First-principles data

* Au5 Fe1 (space group C2/m): r2SCAN meta-GGA DOS within ~0.4 eV of EF 0.466 states/eV per atom, spin polarisation near the Fermi level -42.24 %, maximum site-projected spin moment 3.262 μB
* CaCuAs (space group P-6m2), (11-20) surface, 8.1 Å film: HSE06 hybrid DFT valence band maximum below the vacuum level 3.8 eV
* ordered In0.5Al0.5As0.5Sb0.5 (space group R3m), (11-20)-oriented surface, 6.5 Å film: HSE06 hybrid DFT theoretical bandgap 0.8 eV
* Ir1 Rh6 Sc1 (space group Fm-3m), neutral Ir_Rh, 32-atom cell: r2SCAN meta-GGA average displacement of first-nearest-neighbor atoms away from the defect site -0.001 angstrom, maximum host-atom displacement Δr_max 0.018 angstrom
* TiNbMnRu (space group F-43m), (110) surface, 8.6 Å film: HSE06 hybrid DFT (remark: doubtful: a missing or small moment may come from starting with too little spin, or none) vacuum work function 4.6 eV
* Ge3 Ni2 Zr2 (space group Cmcm), (010)-oriented surface, 8.5 Å film: HSE06 hybrid DFT DOS within ~0.2 eV of EF 0.363 states/eV per atom
* TiCoSi (space group P-62m), Hf substituting for Ti, 1 in 9: r2SCAN meta-GGA lattice parameter along the a axis 5.993 angstrom, lattice parameter c 3.721 angstrom, mean distance between the dopant and its 15 nearest neighbours 2.844 angstrom, ΔV/V (per-atom volumes) 1.333 %
* Al2 Co3 Nb1 (space group P4/mmm), Cd_Al, 1 in 8: AM05 DOS within ~0.4 eV of EF 0.740 states/eV per atom